First-principles data

Crystal	Space group	System	Functional	Result
(1 0 0) Y₂ZrAs₃ surface	I4/mmm, no. 139	t_film = 8.0 Å	GGA-PBEsol	work function 3.78 eV
TaVMn	Imma	neutral Mn vacancy, 36-atom cell, from the pure elements	SevenNet-l3i5 (machine-learned potential)	formation energy 2.30 eV